With GGA-PBEsol, we obtain for the (100) surface of HfTiO4 [C2/m] (15.2 Å film) a ⟨dNN⟩ of 1.941 angstrom, a separation of the film's two opposite outermost atomic planes of 13.52 angstrom and a minimum distance between any two atoms of 1.876 angstrom.
With LDA, we obtain for a two-dimensional crystal of BiSbSe₃ [R3m] (3L) an electron affinity (EA) of 5.4 eV.
Calculations on a neutral tellurium vacancy (V_{Te}) (3-fold site) in a sheet of GeSb₂Se₂Te₂ (supercell of 28 atoms) with HSE06@PBE yield a calculated largest spacing between adjacent energy levels near the Fermi level of 0.858 eV and a calculated energy separation between the highest filled and lowest empty states of 0.858 eV.
Calculations on a (112̄0) slab of Li₃ZnSn [R3m] (4.6 Å thin film) with GGA-PBE yield a surface energy of 0.6 J/m2.
With LDA, we obtain for PdAuSn8 [C222] (remark: doubtful: it includes the strain energy of another functional's geometry) a formation energy of -0.2 eV/atom.
With GGA-PBEsol, we obtain for a (112̄0) slab of LaY₃O₆ [P3m1] (7.4 Å thin film) an electron affinity (EA) of 1.4 eV.
With GGA-PBEsol, we obtain for a (001) slab of CoCuTe₄ [P2₁/c] (12.7 Å thin film) a density of electronic states g(E) within roughly 0.2 eV on either side of the Fermi level of 0.588 states/eV per atom.
Calculations on oxygen replacing nitrogen (O_{N}) in TiN [P6₃/mmc] (1-in-18 replacement) with SevenNet-l3i5 (machine-learned potential) yield a substitution energy of -1.5 eV.
With HSE06, we obtain for a neutral O interstitial in Ag3CuI4 [P-43m] (32-atom cell) a calculated largest spacing between adjacent energy levels near the Fermi level of 2.310 eV and a calculated energy separation between the highest filled and lowest empty states of 2.310 eV.
With GGA-PBEsol, we obtain for a (0001) slab of ScZn₃ [P6₃/mmc] (4.3 Å thin film) a WF of 4.4 eV.
With r²SCAN, we obtain for YNbO₄ [P2/c] (remark: doubtful: it includes the strain energy of another functional's geometry) a formation energy of -3.5 eV/atom.
Calculations on Hf3TiN2 [Amm2] with GGA-PBEsol (remark: without LO-TO splitting) yield a maximum zone-center phonon frequency (no LO-TO splitting) of 582 1/cm.
With LDA, we obtain for a (101̄0)-cut slab of Ru (thickness ≈ 9 Å) a WF of 5.1 eV.
With MACE-MPA-0+D3(BJ) (machine-learned potential), we obtain for Al₇InGa₂P₁₀ [Pm] a V/N of 21 Å^3/atom.
With GGA-PBE, we obtain for AlIr [R3̄m] a density of electronic states g(E) within roughly 0.2 eV on either side of the Fermi level of 0.511 states/eV per atom and a Fermi velocity averaged over the Fermi surface of 7.027 10⁵ m/s.
Calculations on ReCrO6 [P4/mmm] with PET-OMAD-S (machine-learned potential) yield a V/N of 12 Å^3/atom.
Calculations on a (112̄0) slab of SnGe₃ [R3m] (d_slab = 8.3 Å, hydrogen termination) with r2SCAN+rVV10 yield a VBM depth below vacuum of 4.6 eV.
With GGA-PBE, we obtain for zinc replacing gold (Zn_{Au}) (13-fold site) in gamma-brass Au₅Cd₈ (1-in-10 replacement) (remark: doubtful) a substitution energy of 0.2 eV.
With MACE-MPA-0 (machine-learned potential), we obtain for hexagonal PrH₃O₃ a V/N of 10 Å^3/atom.
With GGA-PBE, we obtain for a (100) slab of LaNiBN [P4/nmm] (5.6 Å thin film) a ⟨dNN⟩ of 1.839 angstrom, a separation of the film's two opposite outermost atomic planes of 3.659 angstrom and a minimum distance between any two atoms of 1.372 angstrom.
Calculations on Pt₂GeSi [Pm] with TPSS (remark: doubtful: it includes the strain energy of another functional's geometry) yield a formation energy of -0.5 eV/atom.
With HSE06@PBE, we obtain for the (11-20) surface of GaAlP2 [R3m] (3.9 Å film) an electron affinity (EA) of 3.5 eV.
Calculations on carbon replacing nitrogen (C_{N}) in AlN [Fm3̄m] (3.7% C doping) with GGA-PBEsol (remark: doubtful: the moment doesn't fit the electron count, so bands are partly filled on this k-mesh) yield a M_tot per cell of 0.776 μB and a maximum spin magnetic moment on a single atom of 0.155 μB.
With GGA-PBEsol, we obtain for a (0001) slab of MgNi₄S₆ [R3̄] (5.3 Å thin film) a WF of 4.8 eV.